rev-vdW-DF2 gives cubic NiP₂ in Pa-3, #205 an energy of a C2/c polymorph relative to this structure of 0.035 eV per atom.
rev-vdW-DF2 predicts that α-quartz SiO₂ in P3₂21, #154 has an energy of a C2/c polymorph relative to this structure of 0.002 eV per atom and an energy of a P3121 polymorph relative to this structure of 0.000 eV per atom.